[r²SCAN+D4] BiSb3S2Te4 (space group Pm), sheet, 2 layers: calculated smallest direct gap = 0.652 eV
[HSE06+D3(BJ)] HfNbSeTe3 (space group Pm), neutral Nb-on-Te antisite (site 2 of 3), 24-atom cell: electronic density of states near the Fermi level (within about 0.4 eV) = 0.325 states/eV per atom